When one chlorine atom introduced into the amorphous W$_{36}$Si$_{14}$N$_{50}$ structure (in one cell, at the most stable site, with nearby atoms Si 2.12, W 2.53, W 3.14 Å away) is calculated with DFT-r2SCAN (remark: a most stable site has a host atom moved to another place, and a lower one may have been missed; a learned potential made the glass), the Bader charge of Cl is -0.74 e, the rough partial volume of Cl is 13.3 Å³ and the largest displacement of a host atom (one of W) is 3.49 Å.

When a Cl atom (bonded to Si of the surface) of reacted Cl2 (split into Cl (on Ge) and Cl (on Si)) on (OH + H)/Si$_{0.5}$Ge$_{0.5}$(100) (Si–OH and Ge–H on each dimer, alternate sides of the row) (coverage 0.82 × 10¹⁴ cm⁻²) is calculated with r2SCAN on r2SCAN+rVV10 geometries (remark: one random arrangement of the alloy; other products may be lower), the Bader charge of Cl (ground state) is -0.77 e, the Bader charge of Cl (with the core hole, counting its charge) is -0.03 e and the adsorbate's gain of Bader electrons with the core hole (which overstates the charge transfer) is 0.23.

When a Cl atom (bonded to W) of intact adsorbed WOCl4 on bare Rh(111) (coverage 1.01 per nm²) is calculated with r2SCAN on r2SCAN+rVV10 geometries (remark: partly dissociated, with a bond stretched by over 18%; at best metastable, as a reacted form is lower), the Bader charge of Cl (ground state) is -0.51 e.

We ran DFT-r2SCAN on Cl$_{i}$ in IrO$_2$ [P4$_2$/mnm] (energetically most favorable site, Cl dislodges O and takes its place, 3 Ir and 2 O around Cl, host O moved off regular sites) and found that its Bader charge of Cl is -0.31 e and its Bader volume of Cl is 15.0 Å³.

When a Cl atom (bonded to Ta of the surface) of reacted GaCl3 (split into Cl2Ga (on Ta) and Cl (on Ta)) on distorted form of the adsorbate-free c-TaN(100) surface (coverage 0.65 × 10¹⁴ cm⁻²) is calculated with r2SCAN on r2SCAN+rVV10 geometries (remark: the thin slab distorts; the surface is metastable, as it has a lower form; other products may be lower), the Bader charge of Cl (ground state) is -0.67 e, the Bader charge of Cl (with the core hole, counting its charge) is -0.01 e and the adsorbate's gain of Bader electrons with the core hole (which overstates the charge transfer) is 0.46.

When a Cl atom (bonded to Si of the surface) of reacted WCl5 (split into Cl4W (on Ni and Si) and Cl (on Si)) on bare NiSi(010), in the setting Pnma, whose b is the shortest axis (coverage 0.89 per nm²) is calculated with r2SCAN on r2SCAN+rVV10 geometries (remark: the thin slab distorts; the surface is metastable, as it has a lower form; other products may be lower), the Bader charge of Cl (ground state) is -0.76 e, the Bader charge of Cl (with the core hole, counting its charge) is -0.08 e and the adsorbate's gain of Bader electrons with the core hole (which overstates the charge transfer) is 0.46.

When a Cl atom (bonded to Mo; one of 2 alike) of intact adsorbed MoO2Cl2 on AlN(0001) with 0.75 F per top-layer Al atom (coverage 1.00 × 10¹⁴ cm⁻²) is calculated with r2SCAN on r2SCAN+rVV10 geometries (remark: the slab has an unscreened polarization field; a bond of the surface opens; less sure, as electrons probably drifted into a level that the hole pulls down), the Bader charge of Cl (with the core hole, counting its charge) is 0.20 e and the adsorbate's gain of Bader electrons with the core hole (which overstates the charge transfer) is 0.22.

When a Cl atom (bonded to Hf; one of 4 alike) of intact adsorbed HfCl4 on β-Si3N4(0001) with 6.0 Si-H and 6.0 NH per nm² (coverage 0.67 × 10¹⁴ cm⁻²) is calculated with r2SCAN on r2SCAN+rVV10 geometries, the Bader charge of Cl (ground state) is -0.58 e, the Bader charge of Cl (with the core hole, counting its charge) is 0.09 e, the adsorbate's gain of Bader electrons with the core hole (which overstates the charge transfer) is 0.10 and the range of the initial-state Cl 2p3/2 shifts over the like atoms (highest less lowest) is 0.31 eV.

We ran r2SCAN on r2SCAN+rVV10 geometries on a Cl atom (bonded to Ge; 2.1 Å above the adsorbate-free surface's top heavy atom; one of 2 alike) of intact adsorbed GeCl4 on 0.25 ML O(fcc)/Ir(111)-(2×2) (coverage 0.98 × 10¹⁴ cm⁻²) (remark: at best metastable, as a reacted form is lower) and found that its Bader charge of Cl (ground state) is -0.50 e, its Bader charge of Cl (with the core hole, counting its charge) is 0.07 e and its adsorbate's gain of Bader electrons with the core hole (which overstates the charge transfer) is 0.62.

We ran r2SCAN on r2SCAN+rVV10 geometries on a Cl atom (in AlCl2; bonded to Al, and to Ga of the surface) of reacted AlCl3 (split into AlCl2 (on Ga and O) and Cl (on Ga)) on β-Ga$_2$O$_3$ (010) surface without adsorbates (coverage 0.73 × 10¹⁴ cm⁻²) (remark: the surface is metastable, as it has a lower form; other products may be lower) and found that its Bader charge of Cl (ground state) is -0.71 e, its Bader charge of Cl (with the core hole, counting its charge) is 0.02 e and its adsorbate's gain of Bader electrons with the core hole (which overstates the charge transfer) is 0.23.